Simulation summary

With r2SCAN meta-GGA, we obtain for Sn2Al4NiCa2 [I4/mmm, tetragonal] an EFG Vzz (Ca) of 1.14 ×10²¹ V/m², an EFG asymmetry (Ca) of 0.00, a magnitude of the Ca quadrupole coupling constant of 1.12 MHz, a highest pure quadrupole resonance frequency of calcium of 0.240 MHz, an EFG Vzz (Ni) of -1.50 ×10²¹ V/m² and an EFG asymmetry (Ni) of 0.00.

With r2SCAN meta-GGA, we obtain for Mg2Pt3Al5 [Cmc21] a L* value of 85, a redness (a*) of -1, a CIELAB b* of 6 and a CIELAB chroma C* of 7.

With r2SCAN+SOC, we obtain for C12H12Ag2N8Zn [P-421c, tetragonal] a hole-band spin splitting of 0.00 meV and a conduction-band spin splitting of 0.00 meV.

With r2SCAN meta-GGA, we obtain for Ca3Ge3Si [C2/m, monoclinic] a heat of formation of -0.56 eV/atom.